{"compound": "TiVMoCo", "space_group": "F-43m, No. 216", "method": "HISS", "remark": "doubtful", "mean Fermi velocity [10⁵ m/s]": 3.579}